Computed values

crystal & space group & case & theory & Seebeck coefficient at 900 K (doping 1e+18 per cm³) [μV/K] & Seebeck coefficient at 900 K (doping 1e+19 per cm³) [μV/K] & Seebeck coefficient at 900 K (doping 1e+20 per cm³) [μV/K] & Seebeck coefficient at 900 K (doping 1e+21 per cm³) [μV/K] \\
\hline
InBF4 & Pmn21 & holes & HSE06 with spin–orbit coupling & 844 & 646 & 447 & 248 \\